Calculations on EuH2 (space group Pnma) (-0.75% biaxial strain in the (001) plane) with SevenNet-l3i5+D3(BJ) (machine-learned potential) yield a strain energy per atom of 0.381 meV/atom and an average in-plane normal stress (+ tensile, − compressive) of -0.631 GPa.
Calculations on RbKS3 (space group Cmc21) (+3% uniaxial strain along [001]) with DFT-LDA yield a strain energy per atom of 1.581 meV/atom and a uniaxial stress (+ tensile, − compressive) of 0.629 GPa.
Calculations on rhombohedral yttrium sesquioxide (Y₂O₃) (space group R3̄c) (biaxially strained by +1.5% in the (0001) plane) with GGA-PBE yield a strain energy per atom of 5.738 meV/atom and an average in-plane normal stress (+ tensile, − compressive) of 4.266 GPa.
With r²SCAN, we obtain for trigonal ordered Mg₀.₅Cd₀.₅Se₀.₇₅Te₀.₂₅ (space group P3m1) (biaxially strained by +3.6% in the (0001) plane) a strain energy per atom of 17.46 meV/atom and an average in-plane normal stress (+ tensile, − compressive) of 2.551 GPa.
With DFT-LDA, we obtain for ScSbSeTe2 (space group R3m) (-3% biaxial strain in the (0001) plane, other dimensions held) a strain energy per atom of 19.65 meV/atom and an average in-plane normal stress (+ tensile, − compressive) of -4.039 GPa.
Calculations on CaCu5-type YCu5 (space group P6/mmm) (-1% biaxial strain in the (0001) plane) with GGA-PBEsol yield a strain energy per atom of 2.108 meV/atom and an average in-plane normal stress (+ tensile, − compressive) of -2.021 GPa.
Calculations on L12 Ni3Mn (space group Pm-3m) (+1% biaxial strain in the (111) plane, other dimensions held) with MEAM (force field) yield a strain energy per atom of 2.798 meV/atom and an average in-plane normal stress (+ tensile, − compressive) of 3.862 GPa.
With PET-OMat-S (machine-learned potential), we obtain for orthorhombic Pb₃WO₅BrCl (space group Cmcm) (biaxially strained by -3% in the (010) plane) a strain energy per atom of 10.04 meV/atom and an average in-plane normal stress (+ tensile, − compressive) of -2.602 GPa.
With PET-MAD-S 1.6 (machine-learned potential), we obtain for K2BiCPO7 (space group P21/m) (+1.5% uniaxial strain along [100]) a strain energy per atom of 0.402 meV/atom and a uniaxial stress (+ tensile, − compressive) of 0.512 GPa.
With r²SCAN, we obtain for orthorhombic VRuO₄ (space group Cmmm) (uniaxial strain ε = +1.2% along [001]) (remark: doubtful: it includes the strain energy of another functional's geometry) a strain energy per atom of 1.629 meV/atom.
With EAM (force field), we obtain for hexagonal MoAl₅ (space group P6₃22) (uniaxial strain ε = +1% along [0001]) a strain energy per atom of 0.393 meV/atom and a uniaxial stress (+ tensile, − compressive) of 0.725 GPa.
With GGA-PBE, we obtain for tetragonal lead(II) zirconate (PbZrO₃) (space group P4mm) (+3.6% biaxial (100) strain at constant perpendicular cell length) a strain energy per atom of 25.75 meV/atom and an average in-plane normal stress (+ tensile, − compressive) of 6.566 GPa.
With GGA-PBEsol, we obtain for orthorhombic CaZn₄Cu (space group Cmmm) (biaxially strained by +1.5% in the (001) plane) (remark: doubtful) a strain energy per atom of 3.177 meV/atom.
With rev-vdW-DF2, we obtain for trigonal ordered W₀.₅Mo₀.₅S₀.₅Te₁.₅ (space group P3m1) (biaxially strained by +1.2% in the (0001) plane) a strain energy per atom of 3.387 meV/atom and an average in-plane normal stress (+ tensile, − compressive) of 2.008 GPa.
Calculations on InGaAlP3 (space group P3m1) (+1% biaxial strain in the (10-10) plane) with PET-OMat-S (machine-learned potential) yield a strain energy per atom of 2.024 meV/atom and an average in-plane normal stress (+ tensile, − compressive) of 1.418 GPa.
Calculations on rhombohedral Cu₂Sc₃GaO₈ (space group R3̄m) (biaxially strained by -3% in the (112̄0) plane) with GGA-PBE (remark: doubtful) yield a strain energy per atom of 12.58 meV/atom.
With PET-OMat-S (machine-learned potential), we obtain for HfSiO4 (space group Cmmm) (+1.5% uniaxial strain along [001]) a strain energy per atom of 2.508 meV/atom and a uniaxial stress (+ tensile, − compressive) of 5.070 GPa.
With GGA-PBEsol, we obtain for ScAlN2 (space group P4/mmm) (+2% uniaxial strain along [100]) a strain energy per atom of 4.986 meV/atom and a uniaxial stress (+ tensile, − compressive) of 8.368 GPa.
Calculations on orthorhombic ordered Ba₀.₅Sr₀.₅ZrO₃ (space group Imm2) (biaxially strained by -3% in the (010) plane) with SevenNet-l3i5+D3(BJ) (machine-learned potential) yield a strain energy per atom of 29.69 meV/atom and an average in-plane normal stress (+ tensile, − compressive) of -11.29 GPa.
With GGA-PBE, we obtain for cubic ordered Ga₀.₇₅Al₀.₂₅N (space group P4̄3m) (biaxially strained by +2% in the (110) plane) a strain energy per atom of 11.21 meV/atom and an average in-plane normal stress (+ tensile, − compressive) of 7.547 GPa.
Calculations on monoclinic YInSc₅N₇ (space group Cm) (+2% biaxial (001) strain at constant perpendicular cell length) with GGA-PBEsol (remark: doubtful) yield a strain energy per atom of 13.22 meV/atom.
With MACE-MPA-0 (machine-learned potential), we obtain for Co2Ni2GeSi3 (space group Pm) (+2% uniaxial strain along [001], other dimensions held) a strain energy per atom of 3.657 meV/atom and a uniaxial stress (+ tensile, − compressive) of 4.590 GPa.
Calculations on rhombohedral PbSnSSe (space group R3m) (biaxially strained by +1% in the (0001) plane) with GGA-PBEsol yield a strain energy per atom of 1.140 meV/atom and an average in-plane normal stress (+ tensile, − compressive) of 0.778 GPa.
Calculations on β-TaNO (uniaxially strained by -3.6% along [001], zero transverse strain) with r²SCAN yield a strain energy per atom of 23.05 meV/atom and a uniaxial stress (+ tensile, − compressive) of -18.41 GPa.